First-principles data

* ScRhCuAl (space group F-43m, No. 216): r²SCAN intrinsic resistivity at 300 K 19 uOhm cm
* Zr$_2$Pd$_3$Ag (space group P4mm, No. 99): GGA-PBEsol intrinsic resistivity at 300 K 10 uOhm cm
* ZrTi4C5 (space group I4/m): GGA-PBEsol intrinsic resistivity at 300 K 16 uOhm cm
* LaNi2Mg (space group R-3m), on the lattice of LaNi2In: r²SCAN intrinsic resistivity at 300 K 33 uOhm cm
* ZrIr2In (space group I4/mmm): GGA-PBEsol intrinsic resistivity at 300 K 8 uOhm cm
* LaYPtPd (space group Amm2): r²SCAN intrinsic resistivity at 300 K 21 uOhm cm
* Cu$_3$Ge (space group I4/mmm, No. 139): r²SCAN intrinsic resistivity at 300 K 7 uOhm cm
* ZrPd$_2$Ga (space group P6$_3$/mmc, No. 194): GGA-PBEsol intrinsic resistivity at 300 K 26 uOhm cm
* NbIn (space group P21/m): GGA-PBEsol intrinsic resistivity at 300 K 25 uOhm cm
* CaPd2Ge2 (space group I4/mmm): GGA-PBEsol intrinsic resistivity at 300 K 24 uOhm cm
* IrPdSi$_2$ (space group Pmc2$_1$, No. 26): r²SCAN intrinsic resistivity at 300 K 37 uOhm cm
* Mg3CuAg2 (space group P4/mmm): r²SCAN intrinsic resistivity at 300 K 4 uOhm cm